Task: estimate the HSE06 hybrid DFT result for Al2GaNAs2 [No. 156] (with the lattice vectors of Al2GaNP2).
Answer: theoretical bandgap energy 0.00 eV